DFT results

According to rev-vdW-DF2, the reaction HCOOH* → HCO* + OH* on Ru(0001) precovered with 2.0 CH2CHCHCH2 per nm² (1.02 nm² cell) has a C-O distance in the transition state (breaking bond) of 1.94 Å, a magnitude of the transition state's imaginary frequency (rigid slab) of 275 cm-1, a net Bader charge on the adsorbate in the transition state of -0.82 e and a zero-point correction to the forward barrier of -0.04 eV.
According to rev-vdW-DF2, the cleavage of CCCHC(C)O* into CCCHCC* and O* on the Al/Cu-terminated (101) surface of θ-phase CuAl2 (remark: the surface itself rearranges; a much lower path may exist) has a C-O distance in the transition state (breaking bond) of 1.65 Å, a magnitude of the transition state's imaginary frequency (rigid slab) of 383 cm-1, a net Bader charge on the adsorbate in the transition state of -3.57 e and a zero-point correction to the forward barrier of -0.08 eV.